Cr$_{2}$NbTaHf$_{2}$N$_{6}$ in C2 by r²SCAN (remark: doubtful) -> E$_{form}$ -1.24 eV atom⁻¹
In$_{7}$AgBa$_{2}$ in C222 by r²SCAN -> length of lattice vector a 6.955 Å, b 6.978 Å, c 12.08 Å
AlB2-type TiB$_{2}$, Pb-for-Ti substitution, 1 in 8 by GGA-PBEsol -> electronic density of states near the Fermi level (within about 0.4 eV) 0.235 states/eV per atom
InS in R$\bar{3}$m, 2D sheet, 4 layers by OFR2 -> valence band maximum below the vacuum level 5.87 eV
InPtSr in P2$_{1}$3 by vdW-DF3-opt1 -> electronic density of states near the Fermi level (within about 0.4 eV) 0.499 states/eV per atom
Sc$_{5}$Se$_{4}$S in I4/m, neutral S on the Se site, 30-atom cell, from the pure elements by r²SCAN -> energy of formation -0.53 eV
NbAu2 in P6/mmm, Cd substituting for Au, 1 in 18 by GGA-PBEsol -> substitution energy E$_{sub}$ 0.66 eV
(001)-oriented Ba$_{2}$GeO$_{4}$ surface in I4/mmm, 19.4 Å film by WC (remark: doubtful: it includes the strain energy of another functional's geometry) -> γ$_{surf}$ 0.42 J/m^2
(101)-oriented Au$_{4}$Pd$_{2}$Ba surface in I4/mmm, 12.9 Å film by BEEF-vdW -> WF 5.00 eV
(110)-oriented Al$_{3}$CuAg$_{4}$ surface in P2/m, 12.3 Å film by r2SCAN+D4+SOC (remark: doubtful: it includes the strain energy of another functional's geometry) -> γ$_{surf}$ 1.09 J/m^2
Ta4Mo5 in I4/mmm by MS0 -> electronic density of states near the Fermi level (within about 0.2 eV) 0.591 states/eV per atom
AgMg$_{2}$BaSi in I4mm, neutral Si on the Ag site, 25-atom cell by rMGGAC -> electronic density of states near the Fermi level (within about 0.4 eV) 0.344 states/eV per atom
GaMn$_{2}$ in Fmmm by GGA-PBEsol -> theoretical electronic band gap 0.00 eV; vs measured: GaMn2 (tetragonal DO22, I4/mmm): band gap = 0 eV (a metal, no gap)
(110)-oriented CoFe$_{4}$Zr$_{5}$ surface in P4/mmm, 8.8 Å film by r2SCAN+rVV10 -> electronic density of states near the Fermi level (within about 0.2 eV) 0.920 states/eV per atom, maximum local spin moment 2.510 μB
(100)-oriented InPd$_{2}$Th$_{2}$ surface in P4/mbm, 15.6 Å film by HSE -> electronic density of states near the Fermi level (within about 0.2 eV) 0.661 states/eV per atom
GaNiTlF$_{6}$ in P312, neutral interstitial Li, 27-atom cell, from the pure elements by HSE (remark: doubtful: it includes the strain energy of another functional's geometry) -> energy of formation -0.04 eV
Ge$_{2}$Te$_{3}$ in R$\bar{3}$m, 2D sheet, 2 layers by TM -> WF 4.85 eV
ordered ZnS0.125Se0.125Te0.75 in Pmm2, neutral Te_Zn defect (next to 1 S, 1 Se and 2 Te), 32-atom supercell, referenced to the pure elements by HSE (remark: doubtful: it includes the strain energy of another functional's geometry) -> energy of formation 3.63 eV
(110)-oriented CuPt$_{3}$Co$_{2}$ surface in P4/mmm, 7.6 Å film by HSE -> electronic density of states near the Fermi level (within about 0.2 eV) 0.339 states/eV per atom, DOS spin polarization near E$_{F}$ -7.64 %, maximum local spin moment 2.535 μB
chalcopyrite CuAlS2 in I-42d, As substituting for Cu, 1 in 10 by HSE -> theoretical largest energy gap near the Fermi level 1.997 eV, theoretical energy separation between the highest filled and lowest empty states 1.997 eV; vs measured: undoped CuAlS2 (chalcopyrite, I-42d): band gap = 3.5 eV (direct)
ZrNbN in P4/nmm, (100) surface, 9.9 Å film by r²SCAN -> mean distance to the closest neighbouring atom 2.163 Å, extent of the slab's atomic coordinates along the surface normal 8.441 Å, shortest nearest-neighbor distance 2.010 Å
W$_{2}$NbTaC$_{3}$ in R3m, neutral vacant W site (3-fold site), 28-atom cell, from the pure elements by HSE (remark: doubtful: it includes the strain energy of another functional's geometry) -> energy of formation 2.02 eV
IrCoTi$_{2}$As$_{2}$ in P$\bar{4}$m2 by GGA-PBEsol -> K$_{0}$ 182 GPa
(100)-oriented alpha-V$_{2}$O$_{5}$ surface in Pmmn, 8.8 Å film by vdW-DF3-opt2 -> theoretical electronic band gap 1.50 eV; vs measured: V2O5 (Pmmn): band gap = 2.17 eV (n-type, bulk oxide)